r²SCAN predicts that the (11-20) surface of PdTe2 [P-3m1] (4.0 Å film) has a work function of 4.2 eV. GGA-PBE gives a film with its surfaces parallel to the (110) planes of RuHf (thickness ~9 Å, Ti replacing the outermost Hf atoms) a work function of 4.4 eV.